We ran a mean-field microkinetic model on r2SCAN+rVV10//rev-vdW-DF2 (worse than guessing on published processes) on thermal ALD of Ir on Ir(211) from Ir(MeCp)(cod), then O2, then H2 (doses: 10 Pa for 2 s then 100 Pa for 10 s then 100 Pa for 10 s, with 5 s purges, cod: 1,5-cyclooctadiene) (remark: this model missed its lab check; every site acts as a step edge in the model; the precursor already loosens a ligand as it lands; the model has no sink for the precursor's carbon, so any that stays limits growth; self-limited growth) and found that its net Ir growth per cycle (200 °C) is 1.1 atoms/nm², its net Ir growth per cycle (300 °C) is 1.7 atoms/nm² and its net Ir growth per cycle (400 °C) is 1.4 atoms/nm².
We ran a mean-field microkinetic model on rev-vdW-DF2 (worse than guessing on published processes) on thermal ALD of IrSi on Si-terminated IrSi(011) (axes b < a < c) from IrCp(CO)2, then SiH4, then H2 (doses: 10 Pa for 2 s then 100 Pa for 10 s then 100 Pa for 10 s, with 5 s purges) (remark: this model missed its lab check; growth from the precursor alone may be false; the precursor already loosens a ligand as it lands; the model has no sink for the precursor's carbon, so any that stays limits growth; self-limited growth, off the film's composition, with solid SiC favoured) and found that its net Ir growth per cycle (300 °C) is 2.3 atoms/nm², its net Si growth per cycle (300 °C) is 3.8 atoms/nm², its net Ir growth per cycle (400 °C) is 12 atoms/nm² and its net Si growth per cycle (400 °C) is 20 atoms/nm².